According to r²SCAN, Ga$_{\mathrm{Al}}$–V$_{\mathrm{N}}$ in wurtzite aluminum nitride (total magnetic moment 0 μB for q = -1 and 1 μB for q = -2, metastable configuration at q = -1) (remark: a lower electronic state was found; such energies were too low in their lab check) has a vertical absorption energy for exciting an electron from the defect at charge -2 to the conduction band of 1.19 eV and a vertical emission energy for radiative hole capture at charge state -2 of 3.72 eV.
At the HISS level, C on Si's site next to a vacancy of N in β-Si3N4 in P63/m (on the N site with 3 Si neighbours at a mean 1.74 Å, net spin 1 μB at charge -2 and 0 μB at charge -3, in a metastable form at charge -3) (remark: the same atoms are lower as another defect; such values missed their lab check) shows a vertical absorption energy for exciting an electron from the defect at charge -3 to the conduction band of 1.04 eV and a vertical emission energy for radiative hole capture at charge state -3 of 5.58 eV.